Calculated properties

bare α-Al2O3 (0001) substrate, S atom (bonded to 2 H, and to Al of the surface; donating an H bond to O) of intact adsorbed H2S, θ = 0.73 nm⁻² | PBEsol ΔSCF on r2SCAN+rVV10 geometries (remark: not checked against measurements; at best metastable, as a reacted form is lower) | S 2p3/2 CLS relative to S coordinated to 2 H in an isolated H2S molecule -0.29 eV
reaction Co(CH3C(O)CHC(CH2)O)(acac)2* → Co(acac)2* + CH3C(O)CHC(CH2)O* on Al/Co-terminated CoAl(110), acac: acetylacetonate | harmonic transition-state theory on rev-vdW-DF2 (remark: this method missed its lab check on barriers; close to its periodic image, so may depend on the cell's size; no saddle was found on the path) | log10(k_f/s⁻¹) at 200 °C 11.8 | log10(k_f/s⁻¹) at 300 °C 12.2 | log10(k_f/s⁻¹) at 400 °C 12.5 | base-10 logarithm of the per-site reverse rate constant in s⁻¹ at 300 °C and unit coverages 6.3
Ru(0001), with a full layer of H in fcc hollows, N atom (bonded to 2 C) of intact adsorbed 1,2,4-triazole, coverage 0.99 per nm² | RPBE ΔSCF on r2SCAN+rVV10 geometries (remark: its lab check passed, but had no case like this; a charge-transfer final state, so the main line may lie higher) | E_B(N 1s) (E_F = 0, calibrated to one experimental line) 399.01 eV
amorphous SiO2 with 4.1 OH per nm², Zr atom (in a molecule with no bond to the surface; bonded to 3 N and 5 C) of intact adsorbed ZrCp(NMe2)3, coverage 0.69 per nm² | r2SCAN ΔSCF on r2SCAN+rVV10 geometries (remark: its lab check passed, but had no case like this; one small patch, and a learned potential made the glass; the surface is metastable, as it has a lower form; its calibration, in a metal, may not carry over; at best metastable, as a reacted form is lower; less sure for a transition metal in a compound) | binding energy E_b of the zirconium 3d5/2 level with respect to the vacuum level of the surface without adsorbates (calibrated to one measured line) 186.33 eV
amorphous phase of In-Ga-Zn-O with 5:1:3 cation stoichiometry, O atom (bonded to 3 In and 1 Zn at 2.09 to 2.38 Å), quenched sample no. 3, free of defects | r2SCAN (remark: such values missed their lab check; a learned potential made the glass) | C_Q(¹⁷O) -1.06 MHz | quadrupolar asymmetry 0.80
V_O near the a-Al2O3/bixbyite-In2O3(001) interface, 7.3 Å into the bixbyite In2O3 from interface 1, at a site bonded to 4 In | HSE06 (remark: one site in one model; shallow levels aren't counted) | stable charge state across the band gap of bixbyite In2O3 2 e
single W-for-S substitution in a freestanding 2H-WS2 monolayer strained in plane to ε_xx = ε_yy = −2% | r2SCAN+rVV10 (remark: the same atoms are lower as another defect; such values missed their lab check) | ε(0/+) − E_v 0.76 eV | E_c − ε(0/+) 1.35 eV | defect level ε(+1/0) with respect to the vacuum level -5.11 eV | ε(-/0) − E_v 1.81 eV | E_c − ε(-/0) 0.30 eV | defect level ε(0/-1) with respect to the vacuum level -4.06 eV
P⁻ + SH dissociation channel of gaseous P(SH)⁻ | ωB97M-V//ωB97X-D3(BJ) (remark: not checked against measurements) | reaction energy for dissociation at 0 K 3.35 eV
non-crystalline HfO2 with 6.7 surface OH groups per square nanometer, reaction O-H* + Hf(OtBu)4 → O-Hf(OtBu)3* + tBuOH (Hf(OtBu)4 = tetrakis(tert-butoxo)hafnium) at a full inhibitor layer of butanethiol (bound by BuSH + OH* → C4H9S* + H2O; 3.3 per nm²), less one molecule per cell,, A = 1.19 nm² per cell | r2SCAN+rVV10 (remark: not checked against measurements; one patch of a glass that a learned potential made; the separated products may be too high) | ΔE, separated reactants → separated products -0.67 eV
β-silicon nitride, (Mg_Si–Si_N) defect complex, q = -2, point group C1, approximately Cs | RPBE at r2SCAN's lattice (remark: further local modes may be missing) | average Mg–N bond length over 3 bonds to the defect Mg 1.915 angstrom
WO(OH)Cl2(ads) → WO2Cl2(ads) + H(ads) on Si-terminated tetragonal WSi2(112) | r2SCAN+rVV10//rev-vdW-DF2 (remark: this method puts whole depositions too far uphill; the surface itself rearranges) | ΔE_r (each adsorbed species calculated separately) -0.99 eV
amorphous phase of In-Ga-Zn-O with 4:2:3 cation stoichiometry, In atom (bonded to 5 O; 3.72 Å from the defect) at an O vacancy holding one H (charge -1; as H on metal; the missing O was bonded to 3 In; nearest metals In at 1.4 Å, In at 2.1 Å, In at 2.3 Å, Zn at 2.9 Å and Zn at 3.3 Å) | HSE06 on r2SCAN geometries (remark: such values missed their lab check, which had only other elements; a learned potential made the glass; it may ionize in a larger cell; metals trap two of the electrons, and in HSE06 such forms are almost never as stable as charge +1) | indium-115 quadrupolar coupling C_Q 159 MHz
fluorite cerium dioxide, N_i defect, atoms exchanged with reservoirs of the pure elements | rev-vdW-DF2 with HSE06 band edges (remark: a lower state may be missing; not checked against measurements) | formation energy with the Fermi level at midgap 3.59 eV | favoured charge state with the Fermi energy at the middle of the band gap 1 e
Y/Ta co-doped tetragonal Hf0.5Zr0.5O2 (P42/nmc) with 6.25% Y and 6.25% Ta on the cation sites, fully relaxed Hf14Zr14Y2Ta2O64 supercell, one special quasi-random structure | HSE06 (remark: not checked against measurements; the tetragonal cell is distorted, and is tetragonal only on average) | orientationally averaged ε_∞ 4.55
TiSi2(001) (Strukturbericht C54, clean surface), surface Ti atom (bonded to 8 Si, and to F of the adsorbate; 0.1 Å above the adsorbate-free surface's top heavy atom) beside adsorbed atomic F, θ = 0.64 nm⁻² | PBEsol ΔSCF on r2SCAN+rVV10 geometries (remark: its lab check passed, but had no case like this; the thin slab distorts; the surface is metastable, as it has a lower form; its calibration, in a metal, may not carry over) | E_B(Ti 2p3/2) (E_F = 0, calibrated to one experimental line) 454.44 eV
RuO4 on H-terminated Si(111), all top-layer Si dangling bonds capped by H, associative (non-dissociative) adsorption at 0.87 nm⁻² | r2SCAN+rVV10 (remark: at best metastable, as a reacted form is lower in r2SCAN+rVV10; a bond of the surface opens) | deformation energy of the surface 2.16 eV | E(adsorbate in adsorbed geometry) − E(relaxed free adsorbate) 3.22 eV | E_int between the deformed adsorbate and surface -7.98 eV | ΔE_c,nl on adsorption (nonlocal dispersion term) -0.26 eV | ΔE_ZPE on adsorption 0.03 eV | maximum harmonic frequency of the adsorbate 981 cm^-1
gaseous Zn(C14H24N)(Et) (C14H24N has SMILES Cc1c(C)c(C)[c-](CCCN(C)C)c1C), from the crystal with space group Pna21, 4 formula units per primitive cell | rev-vdW-DF2 | μ 4.24 D | mean Zn-C bond length 2.110 angstrom | mean Zn-N bond length 2.348 angstrom
amorphous phase of In-Ga-Zn-O with 3:1:2 cation stoichiometry, O atom (bonded to 3 In and 1 Zn; 2.47 Å from the defect) at interstitial H (charge -1; as H on metal; nearest metals Ga at 1.7 Å, In at 1.9 Å, Zn at 2.2 Å, Ga at 3.0 Å and In at 3.4 Å) | HSE06 on r2SCAN geometries (remark: such values missed their lab check; a learned potential made the glass; the structure isn't a minimum in HSE06; usually not the lowest form at this charge) | C_Q(¹⁷O) -1.43 MHz
gas-phase dissociation Mg(OH)(OiPr) → Mg(OiPr) + OH | r2SCAN-D4//ωB97X-D3(BJ) (remark: not checked against measurements) | bond dissociation energy (BDE) at 0 K 4.42 eV
gaseous HMe-amd, name: N,N'-dimethylacetamidine | ωB97X-D3(BJ) | zero-point energy 3.885 eV
amorphous In-Zn oxide (In:Zn = 1:2), O atom (bonded to 2 In and 1 Zn; 3.63 Å from the defect) at an O vacancy (charge 0; the missing O was bonded to 2 In and 2 Zn; nearest metals Zn at 1.7 Å, In at 1.8 Å, In at 2.1 Å, Zn at 2.9 Å and Zn at 3.5 Å) | r2SCAN (remark: such values missed their lab check; a learned potential made the glass; it may ionize in a larger cell) | C_Q(¹⁷O) 3.48 MHz | quadrupolar asymmetry 0.18
dissociation of adsorbed Al(CH3) into Al* and CH3* on Al/Rh-terminated RhAl(110) | optB88-vdW//rev-vdW-DF2 (remark: this method puts whole depositions too far uphill) | ΔE_r (each adsorbed species calculated separately) 0.97 eV
tetragonal (P42/nmc) Hf0.5Zr0.5O2 with Mg on 6.25% of the cation sites and compensating vacancies on 3.12% of the O sites, clamped to the polar phase's (111) plane at +2% biaxial strain, in its own lowest orientation, one quasi-random Hf15Zr15Mg2O62 cell | PBEsol (remark: not checked against measurements; the tetragonal cell is distorted, and is tetragonal only on average) | orientationally averaged ε_∞ 5.17
HCO on F-precovered Ir(111) (13.6 F/nm²), in-plane cell area 1.03 nm² | rev-vdW-DF2 | sum of net atomic Bader charges over the adsorbate 0.03 e | work function shift upon adsorption -0.44 eV | maximum harmonic vibrational wavenumber of the adsorbate 2942 cm^-1